pentatungsten trisilicide (I4/mcm, #140) (W5Si3-type, (010)[001] shear, other stress components relaxed) was studied in DFT-r2SCAN, where its separation of the tungsten–silicon neighbours most extended by the load when sheared to 0% strain equals 2.823 Å, its separation of the tungsten–silicon neighbours most extended by the load when sheared to 1.4% strain equals 2.844 Å, its separation of the tungsten–silicon neighbours most extended by the load when sheared to 3.5% strain equals 2.876 Å, its separation of the tungsten–silicon neighbours most extended by the load when sheared to 7% strain equals 2.930 Å, its separation of the tungsten–silicon neighbours most extended by the load when sheared to 10.5% strain equals 2.986 Å and its separation of the tungsten–silicon neighbours most extended by the load when sheared to 14% strain equals 3.048 Å.